DFT results

LiPtIn₂ (space group Fm-3m, no. 225) | GGA-PBE | heat of formation -0.50 eV atom⁻¹
Pb3SiO (space group Pm-3m) | SevenNet-l3i5 (machine-learned potential) | heat of formation 0.03 eV atom⁻¹
Pd₃Ru₃GeSi₂ (space group P-6, no. 174) | MACE-MPA-0 (machine-learned potential) (remark: without LO-TO splitting) | highest Γ-point phonon frequency 356 1/cm
YAl₂Ge₂ (space group P-3m1, no. 164) | GGA-PBE | average DOS within approximately ±0.2 eV of the Fermi level 0.307 states/eV per atom
InBAs₂ (space group P-4m2, no. 115), under biaxial strain of +1.5% in the (001) plane | PET-OMAD-S (machine-learned potential) | cell volume per atom 20.4 Å^3/atom
Zr₂HfSiO₈ (space group I-4m2, no. 119), constrained to the Zr₂TiSiO₈ lattice | GGA-PBE | CBM effective mass 1.25 m_0
half-Heusler ErNiSb (space group F-43m, no. 216) | GGA-PBEsol | average band velocity magnitude at EF 0.961 10⁵ m/s | largest local spin magnetic moment μ_spin 2.631 μB
titanium disulfide, two-dimensional crystal | LDA | average DOS within approximately ±0.2 eV of the Fermi level 0.186 states/eV per atom